DFT results

Within B3LYP-D4/C-PCM, the transition state in the aqueous oxidation of the Si-Si bond of SiH(SiH3)2-SiH3 (a cluster model of silicon) by ClO⁻ (3 further explicit waters, etchant at 1 mol/L, one-step oxidation; at this point: 2 Si-O bonds form, Si-Si breaks and O-Cl breaks) is found to have an interatomic distance r(Si-Si) for the bond to the departing group of 2.436 Å, an imaginary frequency magnitude of 318 cm^-1, an incipient Si–O bond length of 2.702 Å and an angle between the forming bond and the leaving-group bond of 42 °.
the second transition state in the aqueous cleavage of the Si-Si bond of SiH-Si at a corner of a ten-atom cage cut from silicon and capped with H, as on a (111) face (a cluster model of silicon) by OH⁻ (3 further explicit waters, etchant at 1 mol/L, direct path with no adduct; at this point: H transfer) was studied in B3LYP-D4/C-PCM, where its interatomic distance r(Si-Si) for the bond to the departing group equals 4.121 Å and its imaginary frequency magnitude equals 972 cm^-1.
the first transition state in the aqueous cleavage of the Si-Si bond of Si(SiH3)(CH3)(OH)-SiH3 (a cluster model of silicon with carbon) by F⁻ (3 further explicit waters, etchant at 1 mol/L, associative path; at this point: Si-F forms) was studied in B3LYP-D4/C-PCM, where its interatomic distance r(Si-Si) for the bond to the departing group equals 2.348 Å, its imaginary frequency magnitude equals 123 cm^-1, its incipient Si–F bond length equals 2.117 Å and its angle between the forming bond and the leaving-group bond equals 78 °.
the third transition state in the aqueous oxidation of the Si-Si bond of SiH(OH)-Si on an edge of a ten-atom cage cut from silicon and capped with H, as on a (100) face (a cluster model of silicon) by H2O2 (3 further explicit waters, etchant at 1 mol/L, multistep oxidation; at this point: Si-O forms, Si-Si breaks, O-O breaks and 3 H transfers) was studied in B3LYP-D4/C-PCM, where its interatomic distance r(Si-Si) for the bond to the departing group equals 2.492 Å and its imaginary frequency magnitude equals 348 cm^-1.
the transition state in the aqueous cleavage of the Si-Si bond of SiH3-SiH3 (a cluster model of silicon) by HCl (3 further explicit waters, etchant at 1 mol/L, its parts already together, direct path with no adduct; at this point: Si-Cl forms, Si-Si breaks and H transfer) was studied in B3LYP-D4/C-PCM, where its interatomic distance r(Si-Si) for the bond to the departing group equals 3.090 Å, its imaginary frequency magnitude equals 91 cm^-1, its incipient Si–Cl bond length equals 2.174 Å and its angle between the forming bond and the leaving-group bond equals 167 °.
Within B3LYP-D4/C-PCM, the intermediate in the aqueous cleavage of the Si-Si bond of Si(SiH3)2(OH)-SiH3 (a cluster model of silicon) by HF with H3O⁺ (3 further explicit waters, etchant at 1 mol/L, its parts already together, associative path; at this point: adduct) is found to have an interatomic distance r(Si-Si) for the bond to the departing group of 2.439 Å, a Si–F bond distance (new bond) of 1.860 Å and an entering group–reaction centre–leaving group bond angle of 176 °.
Within B3LYP-D4/C-PCM, the second transition state in the aqueous cleavage of the Si-Si bond of Si(OH)3-SiH3 (a cluster model of silicon) by F⁻ (4 further explicit waters, etchant at 1 mol/L, associative path; at this point: Si-Si breaks) is found to have an interatomic distance r(Si-Si) for the bond to the departing group of 3.165 Å and an imaginary frequency magnitude of 135 cm^-1.
the intermediate in the aqueous oxidation of the Si-Si bond of SiH2(OH)-SiH2CH3 (a cluster model of carbon-doped silicon) by H2O2 (3 further explicit waters, etchant at 1 mol/L, multistep oxidation; at this point: adduct) was studied in B3LYP-D4/C-PCM, where its interatomic distance r(Si-Si) for the bond to the departing group equals 2.368 Å.